Simulation summary

| Compound | Space group | Case | experiment | Functional | Remark | Result |
|---|---|---|---|---|---|---|
| In2(CN2)3 | P6322 | - | - | the study of doping limits (r2SCAN, against HSE06's band edges) | - | Fermi-level limit for hole doping, measured upward from the top of the valence band 1.34 eV; n-type doping limit below the conduction band minimum -0.34 eV |
| rhombohedral Pt2Y2Zr | R-3 | - | - | a learned potential, on a structure that the potential relaxed and DFT didn't | - | volume after relaxation with a machine-learning interatomic potential instead of DFT 22.45 Å3/atom; formation energy from a machine-learning potential on its own relaxed structure without DFT relaxation -0.986 eV/atom; machine-learned force field energy above the hull of competing phases (MLFF-optimised geometry, not optimised by DFT) 63 meV/atom |
| trigonal BiLaO6Pb | P312 | - | - | r²SCAN | - | ρ_calc 7.68 g/cm3; signed distance to the hull of all other phases (positive above) 46 meV/atom; atomisation energy per atom 4.64 eV/atom |
| monoclinic CsCu2NbS2Se2 | Cc | - | - | r2SCAN+rVV10 | - | ρ_calc 4.62 g/cm3; atomisation energy per atom 4.37 eV/atom |
| orthorhombic AlNbPt | Imma | - | - | r²SCAN | - | modulus of rigidity 124 GPa; elastic modulus (E) 310 GPa |
| Pr4Ru3Rh12Hg9B8 | P6/mmm | - | - | r²SCAN | - | formation enthalpy -0.48 eV/atom |
| monoclinic CeNb3O12Y2 | C2/c | - | - | r²SCAN | the magnetic order is undecided | maximum on-site magnetic moment 0.93 Bohr magnetons; magnetization 0.05 T; magnetic energy difference ΔE = E_other − E_FM (lowest-energy other order) 0.0 meV per magnetic atom |
| monoclinic VO2F·H2O | Pc | - | - | r2SCAN+D4 | - | ρ_calc 2.97 g/cm3 |
| rhombohedral Ba5Bi2Te2 | R-3m | - | - | r2SCAN+rVV10 | - | ρ_calc 5.50 g/cm3; signed distance to the hull of all other phases (positive above) 116 meV/atom; atomisation energy per atom 3.87 eV/atom |
| tetragonal As5Si3Ti4 | P-42m | - | - | r²SCAN | - | bulk elastic modulus 131 GPa |
| (010)-oriented monoclinic In6Ni12TaTe12 surface | P21/m | - | - | the study of adsorption in HSE06+D4 (starting from r2SCAN+rVV10's structures) | - | HSE06+D4 adsorption energy of carbon 3.56 eV |
| orthorhombic ordered Hg0.75Cd0.25Se | Pmn21 | Vac_Se (q = 0), Se-rich | - | r2SCAN+rVV10 | - | defect formation enthalpy ΔH_f 1.64 eV |
| rhombohedral C5Hf2Ta4 | R-3m | - | - | r²SCAN | - | formation enthalpy -0.85 eV/atom |
| Li2LaGeN3 | C2/m | - | - | HSE | - | calculated VBM–CBM gap 2.79 eV |
| cubic In6IrLi5Pt4 | F-43m | - | - | r2SCAN+rVV10 | - | volume per atom 16.5 Å3/atom |
| NiBe7Zn4 | R-3m | (0001) surface | - | RPBE | - | E_ads(Cl) from RPBE -1.71 eV; RPBE adsorption energy of OH -1.82 eV; ΔE(*Cl) − ΔE(*OH) (GGA-RPBE) 0.11 eV |
| hexagonal Nb4Se26W9 | P-62c | - | - | r2SCAN+rVV10 | - | interlayer sliding barrier 0.61 meV Å⁻²; interlayer sliding barrier (at the harder gap if there are two) 0.61 meV Å⁻² |
| NaSbSe2 | Fd-3m | - | NaSbSe2 (Fm-3m): band gap 1.3 eV (298 K, approximate) | r2SCAN+rVV10 | - | calculated smallest direct gap 1.40 eV |
| trigonal N3Nb4Pt2 | P-3m1 | - | - | r²SCAN | - | formation enthalpy -0.93 eV/atom |
| BaMn2Sb2 | I4/mmm | (001) surface | - | r2SCAN+rVV10 | - | surface energy γ 0.65 J/m2 |
| (101)-oriented tetragonal AlCuMgS4Zn surface | I-4 | - | - | r²SCAN | - | surface energy γ 0.65 J/m2 |
| (02-21)-oriented rhombohedral Mg3Ni4O8 surface | R-3m | on: anion | - | r2SCAN+U | - | E_ads(H) on an anion -1.96 eV |
| (100)-oriented tetragonal Al2TiV surface | I4/mmm | - | - | GGA-PBEsol | - | surface energy γ 1.93 J/m2 |
| orthorhombic HINa2 | Cmcm | - | - | r2SCAN+rVV10 | - | volume per atom 24.0 Å3/atom |